compound & space group & functional & remark & highest-frequency Γ mode without LO–TO splitting [cm-1] \\
\hline
monoclinic CoPt3Ni4Si8 & Pm, #6 & PET-OMat-S (machine-learned potential) & without LO-TO splitting & 457 \\